Simulation summary

crystal & symmetry & theory & bulk modulus [GPa] \\
\hline
Hf3Zr3CuSb2 (hafnium zirconium copper antimonide) & P-62m & r2SCAN & 125 \\
MoO3 & Cmcm & r2SCAN & 103 \\
Ca3Pd4Sb4 (calcium palladium antimonide) & Immm & r2SCAN & 84 \\
TiCl3 (titanium chloride) & C2/c & r2SCAN+U+rVV10 & 18 \\